DFT results

Ni in place of one Al atom in the top plane of the Al-terminated NiAl(100) surface / rev-vdW-DF2 / height of Ni above the clean surface's top atoms: -0.10 Å / displacement of Ni from the lattice site: 0.10 Å / distance from Ni to the nearest Ni: 2.51 Å / distance from Ni to the nearest Al: 2.66 Å / Bader charge of Ni: -0.50 e / largest displacement of a host atom: 0.22 Å